- α-cristobalite SiO2(101) with 4.9 single silanols per nm², band of the Si-O stretch of OH bonded to Hf and Si (one mode per cell) at the reacting site after the step O-SiMe3* + HfCl4 → O-HfCl3* + SiMe3Cl (earlier: SiMe3(NMe2) binds at O-H and loses NMe2 as HNMe2), 1.6 nm² cell: rev-vdW-DF2 (remark: not checked against measurements; the product may have lower forms; less sure, as it couples to atoms that were held) infrared intensity (per cell, field normal to the surface) 31 km/mol